{"compound": "BaHgGeSe4", "space_group": "Ama2", "method": "AMSET (r2SCAN's bands fitted to HSE06's, with spin-orbit coupling)", "mobility with 10¹⁹ holes per cm³ at 300 K by AMSET [cm²/(V s)]": 22}